Simulation summary

Task: estimate the r²SCAN molecular dynamics result for the recoil ejection of NH2 from the surface of rearranged form of α-cristobalite SiO2(101) with NH2 (6.516 eV center-of-mass recoil of NH2 along the outward normal, with its N atom 0.89 Å below the highest atom and 1 N-Si bond to the substrate, cell area 1.63 nm², T = 0 K, one trajectory).
Answer: magnetic moment within the NH2's atomic spheres (at 6.23 fs) 0.00 μB, magnetic moment within the NH2's atomic spheres (at 14.63 fs) 0.00 μB, magnetic moment within the NH2's atomic spheres (at 24.56 fs) 0.40 μB, magnetic moment within the NH2's atomic spheres (at 39.56 fs) 0.56 μB and magnetic moment within the NH2's atomic spheres (at 58.04 fs) 0.59 μB